First-principles data

crystal; space group; system; theory; remark; result
Bi₂Mg₆N; Fm3̄m, cubic; -; DFT-r2SCAN; -; electronic density of states near the Fermi level (within about 0.4 eV) 0.348 states/eV per atom
NbAg₃Se₂Te₂; Cmm2, orthorhombic; Cd-for-Ag substitution (site 2 of 2), 1-in-12 replacement; DFT-PBEsol; -; ΔE_sub 0.5 eV
Nb₃B₄; Immm, orthorhombic; (010) face, 4.9 Å thick layer; DFT-HSE06; -; electronic density of states near the Fermi level (within about 0.2 eV) 0.470 states/eV per atom
LaFeO3; Imma; neutral Fe-on-La antisite, 40-atom cell, from the pure elements; DFT-r2SCAN; -; energy of formation 7.6 eV
V₄NbTi; F4̄3m, cubic; Ta-for-Nb substitution, 1-in-4 replacement; DFT-HSE06; -; electronic density of states near the Fermi level (within about 0.4 eV) 1.339 states/eV per atom
MnTaTe₂; P2₁/c, monoclinic; 2D sheet, 1 layer thick; DFT (LDA); -; calculated E_gap 0.0 eV
wurtzite GaP; P63mc; Ni substituting for Ga, 1 in 18; SCAN+rVV10; doubtful: the moment doesn't fit the electron count, so bands are partly filled on this k-mesh; "net spin magnetic moment per cell 2.237 μ_B; largest single-site spin moment (m_max) 1.121 μ_B"
Ga₂AuBa; Cmcm, orthorhombic; (001) face, 7.2 Å thick layer; PET-MAD-S 1.6 (machine-learned potential); -; surface energy 0.7 J m-2